First-principles data

With r²SCAN+rVV10 + SOC, we obtain for Si_S point defect in suspended monolayer 2H-MoS2 (remark: such values missed their lab check) a (-1/0) charge transition level above the VBM of 0.78 eV, a (-1/0) charge transition level below the CBM of 0.95 eV, a vacuum-referenced (0/-1) charge transition level of -5.35 eV, a (-2/-1) charge transition level above the VBM of 2.38 eV, a (-2/-1) charge transition level below the CBM of -0.65 eV and a vacuum-referenced (-1/-2) charge transition level of -3.75 eV.
Calculations on LuAlB4 (No. 55) (structure optimized with r2SCAN, axes chosen so that b > a > c) with r²SCAN + SOC yield a specific Sharvin conductance, (001) plane of 0.459 ×10¹⁵ S/m², a specific Sharvin conductance, (100) plane of 0.257 ×10¹⁵ S/m², a specific Sharvin conductance, (010) plane of 0.256 ×10¹⁵ S/m², a specific Sharvin conductance, (110) plane of 0.257 ×10¹⁵ S/m², a specific Sharvin conductance, (101) plane of 0.418 ×10¹⁵ S/m² and a specific Sharvin conductance, (011) plane of 0.445 ×10¹⁵ S/m².